Computed values

compound	functional	remark	distance to the nearest Si atom (at its lowest site) [Å]	height above the clean surface's outermost atom (at its lowest site) [Å]	Bader charge (at its lowest site) [e]	magnitude of its Hirshfeld spin moment (at its lowest site) [μB]
single Zr adatom on clean Si(100)-p(2×2) with buckled dimers	r2SCAN+rVV10	-	2.53	0.70	1.44	0.00
a single Ni adatom on bare NiSi(010), in the setting Pnma, whose b is the shortest axis	r2SCAN+rVV10	the thin slab distorts; the surface is metastable, as it has a lower form	2.23	0.41	-0.36	0.00